Simulation summary

According to PBE, the (11-20) surface plane of NiAs-type CrSb (slab thickness = 8.0 Å) has a surface energy σ of 1.02 J m-2.

At the PBEsol level, ordered AuBr0.5Cl0.5 [I41md] shows an orientationally averaged electronic relative permittivity εr,∞ of 5.729 and a n∞ (orientational average) of 2.393.

At the r²SCAN level, the (010) surface of Ti3MoN2 [Imm2] (6.2 Å film) shows a workfunction of 3.51 eV.

According to LDA, the (111) surface of L12 AlCu3 [Pm-3m] (8.5 Å film) (remark: doubtful: it includes the strain energy of another functional's geometry) has a surface energy σ of 1.68 J m-2.